Calculations on Ba$_2$Cu$_2$Al (Immm) with r2SCAN meta-GGA yield a plasma frequency of 3.31 eV, a rms Fermi velocity of 3.86 ×10⁵ m/s, a resistivity times mean free path of 18.6 ×10⁻¹⁶ Ω m², a lowest plasma frequency of 2.54 eV, a highest plasma frequency of 4.16 eV and a resistivity times mean free path along best axis of 13.3 ×10⁻¹⁶ Ω m².

Calculations on Sr$_2$Pt$_2$In (C2/c) with r2SCAN meta-GGA yield a plasma frequency of 2.35 eV, a rms Fermi velocity of 3.77 ×10⁵ m/s, a resistivity times mean free path of 39.0 ×10⁻¹⁶ Ω m², a lowest plasma frequency of 1.97 eV, a highest plasma frequency of 2.84 eV and a resistivity times mean free path along best axis of 30.8 ×10⁻¹⁶ Ω m².

Calculations on Sc$_3$Ni$_6$P$_5$ (Pmmn) with r2SCAN meta-GGA yield a plasma frequency of 2.58 eV, a rms Fermi velocity of 2.49 ×10⁵ m/s, a resistivity times mean free path of 19.8 ×10⁻¹⁶ Ω m², a lowest plasma frequency of 2.04 eV, a highest plasma frequency of 2.93 eV and a resistivity times mean free path along best axis of 15.3 ×10⁻¹⁶ Ω m².

With r2SCAN meta-GGA, we obtain for BaYPd$_2$As$_2$ (P$\bar{3}$m1) a plasma frequency of 3.59 eV, a rms Fermi velocity of 7.05 ×10⁵ m/s, a resistivity times mean free path of 27.4 ×10⁻¹⁶ Ω m², a lowest plasma frequency of 0.48 eV, a highest plasma frequency of 4.39 eV and a resistivity times mean free path along best axis of 18.3 ×10⁻¹⁶ Ω m².

Calculations on Sc$_2$RhSi (Amm2) with r2SCAN meta-GGA yield a plasma frequency of 3.21 eV, a rms Fermi velocity of 3.28 ×10⁵ m/s, a resistivity times mean free path of 17.2 ×10⁻¹⁶ Ω m², a lowest plasma frequency of 2.26 eV, a highest plasma frequency of 4.27 eV and a resistivity times mean free path along best axis of 11.8 ×10⁻¹⁶ Ω m².

With r2SCAN meta-GGA, we obtain for Y2Ni3CuSi4 (P-4m2) a plasma frequency of 5.20 eV, a rms Fermi velocity of 6.57 ×10⁵ m/s, a resistivity times mean free path of 12.1 ×10⁻¹⁶ Ω m², a lowest plasma frequency of 4.31 eV, a highest plasma frequency of 5.59 eV and a resistivity times mean free path along best axis of 10.4 ×10⁻¹⁶ Ω m².

Calculations on Ta$_2$WFe (Fm$\bar{3}$m) with r2SCAN meta-GGA yield a plasma frequency of 3.88 eV, a rms Fermi velocity of 4.23 ×10⁵ m/s and a resistivity times mean free path of 15.4 ×10⁻¹⁶ Ω m².

With r2SCAN meta-GGA, we obtain for VRh$_2$Ir (Ama2) a plasma frequency of 4.85 eV, a rms Fermi velocity of 5.06 ×10⁵ m/s, a resistivity times mean free path of 11.0 ×10⁻¹⁶ Ω m², a lowest plasma frequency of 4.80 eV, a highest plasma frequency of 4.89 eV and a resistivity times mean free path along best axis of 10.0 ×10⁻¹⁶ Ω m².